First-principles data

We ran r2SCAN meta-GGA on LaNdRhIrO6 (P2_1, No. 4) and found that its formation energy is -2.30 eV/atom. We ran r2SCAN+rVV10 on YThN2 (I4_1/amd, No. 141) and found that its formation energy is -1.90 eV/atom. We ran r2SCAN meta-GGA on Sr5La19Bi3S29 (P1, No. 1) and found that its formation energy is -2.34 eV/atom. When chalcopyrite AgInS2 (I-42d) is calculated with r2SCAN+rVV10, the formation energy is -0.55 eV/atom.